Calculated properties

Crystal  Symmetry  System  experiment  Functional  Remark  Result
WCoNi2Si5  Imm2  -  -  LDA  -  density of states within about 0.2 eV of the Fermi energy 0.529 states/eV per atom
tetragonal FeTlAl  I4mm  fixed FeGeAl cell  -  r²SCAN  -  density of states within about 0.2 eV of the Fermi energy 0.469 states/eV per atom; Fermi-surface average of v$_F$ 1.328 10⁵ m/s
tetragonal Ti$_2$MoPt  P4/mmm  -  -  revTPSS  -  density of states within about 0.2 eV of the Fermi energy 0.725 states/eV per atom
tetragonal MnNi$_3$Pt  I4mm  -  -  HSE06  not the ground state  density of states within about 0.2 eV of the Fermi energy 0.216 states/eV per atom; spin polarization around the Fermi energy -4.63 %; highest spin moment of any atom 3.912 μB
AgRu  P4/mmm  -  -  LDA  -  density of states within about 0.2 eV of the Fermi energy 1.384 states/eV per atom; Fermi-surface average of v$_F$ 3.713 10⁵ m/s
orthorhombic CoPt$_3$  Pmmn  -  CoPt3 (L1_2 ordered, Pm-3m): ordered moment 1.64 μB (for Co, bulk, chemically ordered, polarized neutron scattering)  LDA  -  density of states within about 0.2 eV of the Fermi energy 1.428 states/eV per atom; spin polarization around the Fermi energy -37.80 %; highest spin moment of any atom 1.888 μB
cubic Ba$_4$AsS$_3$  Pm$\bar{3}$m  biaxially strained by +1.2% in the (111) plane  -  TASK  -  density of states within about 0.2 eV of the Fermi energy 0.564 states/eV per atom
rhombohedral Ca$_2$TiRh$_3$  R$\bar{3}$m  (11$\bar{2}$0) biaxial strain, ε$_∥$ = +3.6%, ε$_⊥$ = 0  -  r²SCAN  -  density of states within about 0.2 eV of the Fermi energy 0.827 states/eV per atom; strain energy 34.34 meV/atom; average in-plane normal stress (+ tensile, − compressive) 8.026 GPa
TcCuF6  R-3  -0.75% biaxial strain in the (0001) plane  -  AM05  doubtful: the average over energy may be far from the value at the Fermi level itself, and can even change the other way  density of states within about 0.2 eV of the Fermi energy 1.486 states/eV per atom
rhombohedral CsIrF$_6$  R$\bar{3}$m  -  -  r²SCAN  doubtful: the average over energy may be far from the value at the Fermi level itself, and can even change the other way  density of states within about 0.2 eV of the Fermi energy 0.981 states/eV per atom
tetragonal ScRhAuSn  I$\bar{4}$m2  -  -  r²SCAN  -  density of states within about 0.2 eV of the Fermi energy 0.548 states/eV per atom; Fermi-surface average of v$_F$ 3.936 10⁵ m/s
Zn2GaAl  C2/m  -2.4% biaxial strain in the (001) plane  -  r²SCAN  doubtful: the k-mesh, or the interpolation on it, may be too coarse  density of states within about 0.2 eV of the Fermi energy 0.261 states/eV per atom; Fermi-surface average of v$_F$ 14.59 10⁵ m/s